First-principles data

Compound & Method & Closest Ru separation at the energetically most favourable adsorption site [Å] & Height above the topmost atom of the clean surface at the most stable adsorption site [Å] & Bader charge q in the most favorable site [e] & Size of the adatom's Hirshfeld spin moment at its lowest-energy binding site [μB] \\
\hline
single Hf atom adsorbed on Ru(10-10) & DFT (PBEsol) & 2.56 & 1.49 & 1.15 & 0.00 \\